Simulation summary

Calculations on RuO(C2H4)F3 adsorbed on the Ru (0001) facet with rev-vdW-DF2 yield a net Bader charge on the adsorbate of -1.79 e, a work function change on adsorption (one adsorbate per 1.02 nm²) of 0.60 eV and a highest harmonic wavenumber of the adsorbate of 2997 cm-1.
Calculations on SiOC(CF3)(CHC(CF3)(O)) adsorbed on Rh(211) with rev-vdW-DF2 yield a net Bader charge on the adsorbate of -0.03 e, a work function change on adsorption (one adsorbate per 1.78 nm²) of 0.43 eV and a highest harmonic wavenumber of the adsorbate of 3061 cm-1.
With r2SCAN+rVV10, we obtain for (3-aminopropyl)triethoxysilane adsorbed on α-cristobalite SiO2(101) with 2.4 OSiMe3 and 2.4 OH per nm² (molecular adsorption, coverage 0.61 nm⁻²) (remark: one of several forms of this termination) a net Bader charge on the adsorbate of 0.09 e and a vacuum level shift on adsorption of -0.22 eV.
Calculations on hexafluoroacetylacetone (enol) adsorbed on Ir(111), with a quarter layer of O in fcc hollows (2×2) (molecular adsorption, coverage 0.98 nm⁻²) with r2SCAN+rVV10 (remark: a bond of the surface opens) yield a net Bader charge on the adsorbate of 0.32 e and a work function change on adsorption of -0.09 eV.
With r2SCAN+rVV10, we obtain for Hf(OiPr)4 adsorbed on Mo(110), with half a layer of O in threefold hollows (2×1) (molecular adsorption, coverage 0.55 nm⁻²) a net Bader charge on the adsorbate of 0.14 e and a work function change on adsorption of -0.82 eV.
With r2SCAN+rVV10, we obtain for HfCl4 adsorption on OH- and H-covered Si(100)-2×1, one OH and one H per dimer, all OH on the same side of the row (molecular adsorption, coverage 0.85 nm⁻²) a net Bader charge on the adsorbate of -0.06 e and a vacuum level shift on adsorption of 1.23 eV.
Calculations on CH3CH2CH2 adsorbed on the Cu (111) facet with rev-vdW-DF2 yield a net Bader charge on the adsorbate of -0.25 e, a work function change on adsorption (one adsorbate per 0.9 nm²) of -0.48 eV and a highest harmonic wavenumber of the adsorbate of 3004 cm-1.